Simulation summary

Calculations on Sn impurity at the Σ5 (210)[001] symmetric tilt grain boundary in face-centered cubic Rh (one Rh atom replaced by solute per 0.81 nm² of GB, 1.1 Å from the boundary plane) with r2SCAN (remark: this method missed its lab check) yield a segregation energy relative to a substitutional site in bulk Rh (negative = favorable segregation) of -0.44 eV.